Computed values

Task: estimate the r2SCAN result for Si-site Ag in α-quartz SiO₂ in P3₂21 (net spin 0 μB at charge -1 and 1 μB at charge -2).
Answer: configuration-coordinate difference ΔQ between the q = -1 and q = -2 equilibrium geometries 8.50 amu^½ Å and maximum ionic displacement between the -1 and -2 charge states 0.59 Å

Task: estimate the HSE06-D3(BJ)//r²SCAN+rVV10 result for the reaction SiH2Br2(g) → SiH2Br* + Br* (dissociative adsorption; SiH2Br goes to the Ge rest atom and Br to the Ge adatom) at an adatom and the nearest rest atom (bare Ge and bare Ge) on clean Ge(111)-2×2 with adatoms (1.66 nm² cell) (remark: r2SCAN+rVV10 missed its lab check on barriers).
Answer: transition-state energy relative to the adsorbed state 0.30 eV, transition state energy with respect to the isolated reactants -0.38 eV, backward reaction barrier 1.23 eV and overall activation energy, largest rise from any state to a later one 0.30 eV

Q: What does r²SCAN molecular dynamics give for one impact of a neutral 50 eV Ar atom on Br-terminated Si(100)-(2×1) (one Br per dimer atom) (incident along the normal, on a line that passes 0.93 Å from Br 2.1 Å above the top and 0.70 Å from Si at the top, slab at 0 K, depths below the host's highest atom, negative above it) (remark: one trajectory, not a mean)?
A: The increase in potential energy at t = 297.1 fs is 24.80 eV and the increase in potential energy at t = 549.1 fs is 15.60 eV.

Q: What does r²SCAN+rVV10 give for a gain peak (mostly the antisymmetric deformation of CH3 bonded to three Mo) in the infrared difference spectrum (after less before, reacting groups only, field normal to the surface, 20 cm-1 line width) of the step OMe* → O* + CH3* (earlier: OMe is adsorbed alone) on bare (110)-oriented Mo (1.1 nm² cell) (remark: such values missed their lab check in r2SCAN+rVV10; the product may have lower forms)?
A: The harmonic frequency is 1266 cm⁻¹.

Task: estimate the TASK result for missing O atom with N added, near the boundary of amorphous SiO₂ on amorphous InGaZnO₄ (3.1 Å into the amorphous InGaZnO4 from interface 2) (remark: one site in one model; a metastable level in HSE06; the glass itself may hold the carrier; the same calculation in HSE06 missed its lab check).
Answer: trap energy ET − EV for the +2/+1 transition, with respect to the a-InGaZnO₄ valence band 0.50 eV and trap energy ET − EV for the +1/0 transition, with respect to the a-InGaZnO₄ valence band 0.45 eV

Task: estimate the r²SCAN on HSE06 geometries result for B on C's site next to O on C's site in C in Fd-3m (charge 0, spin 1/2, about Cs symmetry, nucleus: C with 4 C at 1.53 to 1.54 Å, 3.71 Å from the atom with the most spin, mean of 2 alike) (remark: in a test radical the isotropic part was over 25% off the all-electron value).
Answer: ¹³C isotropic hyperfine parameter a_iso 12.5 MHz and axial component b of the carbon-13 hyperfine tensor (A∥ = a + 2b) 1.47 MHz

Q: What does r²SCAN+rVV10 give for a surface Ir atom (bonded to 9 Ir, and to C and Al of the adsorbate; 0.2 Å above the adsorbate-free surface's top heavy atom) beside the adsorbed product of the step AlHMe2 → AlMe2* + H* on bare Ir(111) (coverage 0.98 per nm²) (remark: the product may have lower forms)?
A: The d_min(Ir–Ir) is 2.70 Å, the upper end of the Ir–Ir bond-length range is 2.84 Å, the Ir–C bond length to the adsorbate is 2.16 Å and the Ir–Al bond length to the adsorbate is 2.61 Å.

Task: estimate the PBEsol on HSE06 geometries result for O-site C paired with O-site F in m-ZrO₂ (charge 0, spin 1/2, on the O site with 4 Zr at a mean 2.21 Å and the O site with 3 Zr at a mean 2.09 Å, about C1 symmetry, nucleus: Zr with 5 O at 2.09 to 2.17 Å, 1 F at 2.22 Å and 1 C at 2.24 Å, 2.24 Å from the atom with the most spin) (remark: this charge is never the stable one; the isotropic part is numerically unsure by about 3 MHz; the isotropic part lacks core polarization).
Answer: ⁹¹Zr Fermi contact term A_iso -36.9 MHz

Q: What does binary-encounter-Bethe (BEB) theory on G0W0 levels//ωB97X-D3(BJ) give for gaseous Ga(O2CH)3 (name: tris(formato)gallium) (remark: not checked against measurements)?
A: The total electron ionization cross section at 12 eV is 0.0150 Å², the total electron ionization cross section at 15 eV is 1.13 Å², the total electron ionization cross section at 20 eV is 4.00 Å², the total electron ionization cross section at 30 eV is 9.28 Å², the total electron ionization cross section at 50 eV is 14.8 Å² and the total electron ionization cross section at 70 eV is 16.8 Å².

Q: What does HSE06 on r²SCAN geometries give for an O atom (bonded to 4 Zn; 3.62 Å from the defect) at an O vacancy holding two H (charge +2; as one H on metal and a hydroxyl; the missing O was bonded to 2 Ga and 1 Zn; nearest metals Ga at 1.7 Å, Zn at 2.0 Å, Ga at 2.9 Å, Zn at 3.0 Å and Ga at 3.3 Å) in amorphous gallium zinc oxide with an atomic Ga:Zn ratio of 1:5 (remark: such values missed their lab check; a learned potential made the glass)?
A: The ¹⁷O quadrupole coupling constant (C_Q) is -2.75 MHz.

Task: estimate the DD-RSH-CAM result for Zn-site Ir in Se1 Zn1.
Answer: no-phonon line energy for electron trapping by the defect in charge state +1 2.30 eV, reorganization energy for electron capture by the q = +1 defect 0.33 eV, avg. phonon energy (e⁻ capture at q = +1) 26 meV, lower-bound Huang-Rhys factor for capture of an electron by the defect with charge +1 12.8, classical ΔEb for nonradiative electron capture at charge +1 2.91 eV and luminescence peak if a centre of charge +1 captures an electron radiatively 1.97 eV

Q: What does transition-state theory on r²SCAN+rVV10 with PBEsol's prefactor give for one Zr adatom at the triangular-microfaceted B step of the Pt(111) surface (remark: this method missed its lab check on barriers; the adatom is metastable, as it's lower once it enters or rearranges the surface; the slab's magnetism may be an artefact; the prefactor is assumed, and may be tenfold off; only a scale, as the barrier is under 3 kT)?
A: The interlayer mass-transport rate per path, exchange mechanism, downward, at 25 °C is 6e+11 s⁻¹, the interlayer mass-transport rate per path, exchange mechanism, downward, at 100 °C is 8.2e+11 s⁻¹, the interlayer mass-transport rate per path, exchange mechanism, downward, at 250 °C is 1.2e+12 s⁻¹ and the interlayer mass-transport rate per path, exchange mechanism, downward, at 400 °C is 1.4e+12 s⁻¹.

Q: What does r²SCAN+rVV10 give for a C atom (bonded to 3 H and C; C-C 1.49 Å) of intact adsorbed acetylacetone (enol) on TiO₂(001) (anatase, hydroxylated, terminal OH at 4.7 nm⁻²) (coverage 0.78 per nm²) (remark: the real surface's full reconstruction is left out)?
A: The C–H bond length is 1.09 Å and the vertical distance above the highest heavy atom of the adsorbate-free surface is 1.6 Å.

Q: What does DD-PBE0 on HSE06 geometries give for As on N's site next to Mn on Ga's site in wurtzite GaN in P63mc (charge +1, spin 3/2, about Cs symmetry, nucleus: As with 1 Mn at 2.28 Å and 3 Ga at 2.30 to 2.31 Å, part of the defect, 2.28 Å from the atom with the most spin)?
A: The ⁷⁵As nuclear quadrupole coupling constant is 142 MHz and the Voronoi spin population of the atom is -0.160 electrons.

Q: What does PBEsol ΔSCF on r²SCAN+rVV10 geometries give for an O atom (bonded to C and Si; one of 2 alike) of intact adsorbed Si(OEt)4 on bare C54-TiSi2(001) (coverage 0.64 per nm²) (remark: its lab check passed, but had no case like this; the thin slab distorts; the surface is metastable, as it has a lower form)?
A: The binding energy of the O 1s photoemission line (zero at the Fermi level, calibrated using one measured line) is 532.09 eV.

Task: estimate the HSE06 result for V_O with 2 added F near the a-HfO₂/a-SiO₂ interface (5.5 Å into the amorphous HfO2 from interface 1) (remark: one site in one model; a lower structure may be missing; not checked against measurements).
Answer: ΔE_pass relative to F₂ molecules, EF at mid-gap of a-HfO₂ (negative = exothermic) -8.06 eV and ΔE_rxn for passivation from 2 HF releasing H₂ (exothermic negative), at mid-gap EF of amorphous HfO₂ -2.25 eV

Task: estimate the HSE06-D3(BJ)//r²SCAN+rVV10 with a CCSD(T) cluster correction result for the reaction N-H* + N-Si(NH2)3* → (N)2Si(NH2)2* + NH3 (condensation; following N-H* + SiCl4 → N-SiCl3* + HCl and then N-SiCl3* + NH3 → N-SiCl2(NH2)* + HCl and then N-SiCl2(NH2)* + NH3 → N-SiCl(NH2)2* + HCl and then N-SiCl(NH2)2* + NH3 → N-Si(NH2)3* + HCl; the grafted Si is bonded to one NH of the surface) on β-Si3N4(0001) with 6.0 NH2 and 6.0 NH per nm² (1.50 nm² cell) (remark: not checked against measurements; a higher saddle may lie on the way).
Answer: activation energy 2.18 eV

Task: estimate the HSE06 ΔSCF on r²SCAN+rVV10 geometries result for a C atom (in C6H14N; bonded to 3 H and C; one of 4 alike) of the adsorbed product of the step SiH3(NiPr2) → SiH3* + NiPr2* on clean GaAs(110) surface (coverage 0.74 per nm²) (remark: not checked against measurements; the product may have lower forms).
Answer: C 1s BE shift (reference: C attached to C and 3 H in SiH₃(NiPr₂) vapor) -1.36 eV

Q: What does r²SCAN on HSE06 geometries give for Hf-site Tc in m-HfO₂ (charge -2, spin 1/2, about C1 symmetry, nucleus: O with 2 Hf at 2.00 to 2.03 Å and 1 Tc at 2.07 Å, 2.07 Å from the atom with the most spin)?
A: The ¹⁷O quadrupolar coupling constant CQ is -1.88 MHz and the Voronoi spin population of the atom is 0.031 electrons.

Q: What does r²SCAN+rVV10 + SOC give for free-standing 1T-ZrS₂ monolayer with Fe at the Zr site (remark: such values missed their lab check)?
A: The (-1/+1) CTL above the VBM is 0.32 eV, the (-1/+1) CTL below the CBM is 1.18 eV and the Fermi-level position of the +1/-1 charge-state transition, with the vacuum level as zero is -6.44 eV.

Task: estimate the optB88-vdW//rev-vdW-DF2 result for the reaction Mo(N(CH3)2)4* → Mo(CH3NCH2)(N(CH3)2)3* + H* on Si-terminated tetragonal MoSi2(112) precovered with 4.8 I per nm² (1.65 nm² cell) (remark: the same calculation in rev-vdW-DF2 missed its lab check on clean surfaces' barriers; the layer rearranges into a higher form than its reference, and a lower one may exist; it binds differently on the clean surface).
Answer: ΔEa,app (covered − clean), with gas-phase reference states 1.45 eV

Q: What does r²SCAN with HSE06 band edges give for Pb on Zn's site in zinc-blende ZnS in F-43m (remark: a further charge may be stable)?
A: The most positive thermodynamically stable charge state is 2 e and the lowest value of q among the stable charge states is 0.00 e.

Q: What does LAK on r²SCAN geometries give for an O atom (bonded to 3 Ga; 2.77 Å from the defect) at an O vacancy (charge +2; the missing O was bonded to 3 Ga; nearest metals Ga at 2.2 Å, Ga at 2.4 Å, Ga at 2.5 Å, Ga at 2.5 Å and Ga at 2.8 Å) in amorphous Ga-Zn oxide (Ga:Zn = 5:1) (remark: such values missed their lab check; a learned potential made the glass; includes a lasting rearrangement of the glass)?
A: The ¹⁷O quadrupole coupling constant (C_Q) is 5.20 MHz.

Q: What does harmonic transition-state theory on RPBE//rev-vdW-DF2 give for the reaction Ru(EtCp)(dmpd)* + H* → Ru(EtCp)* + Hdmpd* on Ru(10-15) (Hdmpd: 2,4-dimethyl-1,3-pentadiene, dmpd: 2,4-dimethylpentadienyl) (remark: an adsorbate's ring lies on the surface, and has nearly left its metal; the barrier may be far too high, as the path may not begin at the reactant's lowest pose; only an estimate, as no saddle converged)?
A: The log10 of the reverse rate constant in s⁻¹ at 300 °C, per site at unit coverages is -16.9.

Q: What does r2SCAN give for an O vacancy holding one H (charge -1; with two electrons trapped on metals) in amorphous In-Ga-Zn oxide (In:Ga:Zn = 1:1:4) (remark: not checked against measurements; a learned potential made the glass; with the core hole its sign may differ; most sites may ionize in a larger cell; some sites include a lasting rearrangement of the glass; most sites are probably less stable than at charge +1)?
A: The 1σ spread over 22 sites of the initial-state O 1s core-level shift, site-averaged over O atoms within 4 Å of the defect, relative to those atoms without the defect is 0.07 eV.

Q: What does LAK + Landauer transport give for the Ta-decorated Σ9 (114)[11̄0] symmetric tilt grain boundary in fcc Rh (substituting for Rh, 3.26 solute atoms per nm²) (remark: the same calculation in r2SCAN missed its lab check on pure metals' clean boundaries; may not be converged)?
A: The excess specific resistance relative to the clean boundary is 0.136 fΩ m², the areal resistance is 0.535 fΩ m², the electron reflection coefficient R (mean) is 56.1 % and the Landauer conductance per unit area is 1.049 ×10¹⁵ S/m².

Task: estimate the HSE06 on r²SCAN geometries result for a Ga atom (bonded to 5 O; 3.56 Å from the defect) at interstitial H (charge -1; as H on metal; nearest metals Ga at 1.5 Å, Ga at 2.7 Å, Ga at 2.9 Å, In at 3.2 Å and Ga at 3.3 Å) in amorphous indium gallium oxide with an atomic In:Ga ratio of 1:5 (remark: such values missed their lab check; a learned potential made the glass; usually not the lowest form at this charge; includes a lasting rearrangement of the glass).
Answer: ⁷¹Ga quadrupole coupling constant (C_Q) -17.9 MHz

Q: What does LAK on r²SCAN geometries give for a Ga atom (neighbours O at 1.88, 1.88, 1.94, 1.96 and 2.10 Å; nearest metal Zn at 2.73 Å; 2.7 Å from the defect) at interstitial H (charge +1; as a hydroxyl; nearest metals Zn at 2.3 Å, Zn at 2.5 Å, Ga at 2.7 Å, Ga at 3.0 Å and In at 3.0 Å) in a-InGaZnO₄ cooled at a rate of 270 × 10¹² K/s (remark: such values missed their lab check; a learned potential made the glass)?
A: The ⁷¹Ga quadrupole coupling constant (C_Q) is -6.3 MHz and the EFG asymmetry parameter η is 0.24.

Q: What does ωB97M-V//ωB97X-D3(BJ) give for the gas-phase dissociative ionization e⁻ + SbCl2(NEtMe) → SbCl2 + NEtMe⁺ (rearranged) + 2 e⁻ (remark: not checked against measurements)?
A: The thermodynamic threshold (T = 0 K) is 7.54 eV.

Q: What does LAK on r²SCAN geometries give for an O atom (bonded to 2 In and 1 Ga; 3.19 Å from the defect) at interstitial H (charge -1; as H on metal; nearest metals Ga at 1.6 Å, In at 2.0 Å, Ga at 2.7 Å, In at 2.7 Å and Ga at 3.3 Å) in amorphous indium gallium oxide with an atomic In:Ga ratio of 1:1 (remark: such values missed their lab check; a learned potential made the glass; usually not the lowest form at this charge)?
A: The ¹⁷O quadrupole coupling constant (C_Q) is 4.71 MHz.

Q: What does HISS give for O interstitial near the amorphous ZrO₂/amorphous Al₂O₃ interface (4.9 Å into the amorphous Al2O3 from interface 1, bonded to 2 Al + 1 O at charge +2, bonded to 4 Al at charge -2, Fermi level at the VBM of amorphous ZrO2, against O2 molecules) (remark: one site in one model; not converged with the cell's size; not checked against measurements)?
A: The formation energy, charge state +2 is -1.30 eV.

Q: What does LAK on r²SCAN geometries give for an O atom (bonded to 2 In, 1 Ga and 1 Zn; 2.62 Å from the defect) at interstitial H (charge -1; as H on metal; nearest metals Ga at 1.8 Å, In at 1.9 Å, Zn at 3.0 Å, In at 3.4 Å and In at 3.4 Å) in amorphous mixed oxide of indium, gallium and zinc in the atomic proportions 3:1:1 (remark: such values missed their lab check; a learned potential made the glass; usually not the lowest form at this charge)?
A: The ¹⁷O quadrupole coupling constant (C_Q) is 1.89 MHz.